Crystal & Symmetry & System & Theory & Energy relative to the unstrained structure [meV/atom] & Average in-plane stress (tensile positive) [GPa] \\
\hline
rhombohedral B$_2$CS & R3m & +2.4% biaxial strain parallel to (11$\bar{2}$0) & PBEsol & 11.01 & 7.867 \\